Computed values

Within r2SCAN meta-GGA, the 193Ir Mössbauer spectrum of As2 Ir1 Zr6 [P-62m, #189] is found to have an Ir IS vs. Ir metal of 2.82 mm/s.
Ca1 Cu1 O7 V2 [P2/c, #13] was studied in r2SCAN shifted to the HSE06 gap, where its energy at which direct absorption first reaches 1 per micrometre equals 3.69 eV, its theoretical onset energy in excess of the band gap Eg equals 0.07 eV, its energy at which direct absorption first reaches 10 per micrometre equals 4.74 eV, its direct absorption coefficient at 589 nm equals 0.00 per μm and its ideal solar conversion efficiency of a 0.5 micron thick PV cell without phonon-assisted absorption equals 0.5 %.
Co1 Pt2 S4 [Imma, #74] was studied in r2SCAN meta-GGA, where its Co 3d contribution to N(EF) in states per eV per Co atom equals 0.47, its Pt 5d contribution to N(EF) in states per eV per Pt atom equals 0.46 and its S 3p contribution to N(EF) in states per eV per S atom equals 0.34.
Fe6 Mn1 Ti5 [Immm, #71] was studied in r2SCAN meta-GGA, where its Ti 3d contribution to N(EF) in states per eV per Ti atom equals 0.42, its Mn 3d contribution to N(EF) in states per eV per Mn atom equals 0.89 and its Fe 3d contribution to N(EF) in states per eV per Fe atom equals 0.94.
Within r2SCAN+U+rVV10 shifted to the HSE06 gap, Br7 Fe2 Rb2 [P1, #1] is found to have a refractive index at 589 nm in a direction 56° from the b axis of 1.93, a refractive index at 589 nm in a direction 35° from the b axis of 1.95 and a n (λ = 589 nm, E at 40° to a) of 2.10.
La1 Pd6 Ti1 [P4/mmm, #123] was studied in r2SCAN meta-GGA, where its lightness (L*) equals 79, its CIELAB a* equals 5, its CIELAB b* equals 0.00 and its chroma (C*ab) equals 5.
Within HSE06 hybrid DFT, ThH2S [Pmmn] is found to have a theoretical E_gap of 2.64 eV.
Within r2SCAN+U, Ni2VBO6 [Pnma] is found to have a total magnetic moment per atom of 0.00 μB per atom.
Within r2SCAN+U, Cr1 Fe4 La1 O15 Sr4 [Cm, #8] is found to have a CBM effective mass of 1.50 mₑ.
C5H9CdClN2S3 [P-1] was studied in r2SCAN+rVV10, where its G equals 6.0 GPa, its modulus of elasticity equals 15.8 GPa, its Poisson ratio equals 0.31, its density equals 2.06 g/cm3, its inverse volume compressibility equals 13.0 GPa and its universal anisotropy equals 1.1.
F1 O5 Ti1 Tl1 W1 [Ima2, #46] was studied in r2SCAN meta-GGA, where its principal EFG component Vzz at the Tl site equals 11.7 ×10²¹ V/m², its asymmetry parameter η of the Tl EFG tensor equals 0.53, its principal EFG component Vzz at the Ti site equals 8.43 ×10²¹ V/m², its asymmetry parameter η of the Ti EFG tensor equals 0.08, its absolute value of the nuclear quadrupole coupling constant of titanium equals 50.4 MHz and its highest Ti NQR frequency equals 10.8 MHz.
Within r2SCAN+rVV10, La4GePSe2 [P2/m] is found to have an ε2^inter(3 eV) of 7.4 and an ε2^inter(5 eV) of 7.5.
Within r2SCAN+rVV10, O2 Se1 Tl6 [P31m, #157] is found to have a principal EFG component Vzz at the O site of -1.36 ×10²¹ V/m², an asymmetry parameter η of the O EFG tensor of 0.00, an absolute value of the nuclear quadrupole coupling constant of oxygen of 0.839 MHz, a highest O NQR frequency of 0.252 MHz, a principal EFG component Vzz at the Se site of -5.53 ×10²¹ V/m² and an asymmetry parameter η of the Se EFG tensor of 0.00.
La1 N2 Nb1 [Pnma, #62] was studied in r2SCAN meta-GGA, where its C_abs/V of a small sphere in water (400–700 nm) equals 20 μm²/μm³ and its C_abs/V of a small sphere in water (700–1350 nm) equals 8.4 μm²/μm³.
Si2 Sn2 Y5 [Cmce, #64] was studied in r2SCAN meta-GGA, where its ε2^inter(0.5 eV) equals 29, its ε2^inter(0.75 eV) equals 31, its ε2^inter(1 eV) equals 28, its ε2^inter(1.25 eV) equals 21, its ε2^inter(1.5 eV) equals 18 and its ε2^inter(2 eV) equals 13.
NaCoF4 [P21/c] was studied in r2SCAN+U, where its electron density-of-states effective mass equals 46 mₑ, its 300 K effective density of conduction-band states NC equals 7.7e+21 cm^-3, its energy separation to the next conduction band of the same spin equals 0.00 eV, its hole effective mass mh* equals 20 mₑ, its valence-band density-of-states effective mass equals 17 mₑ and its Nv at 300 K equals 1.8e+21 cm^-3.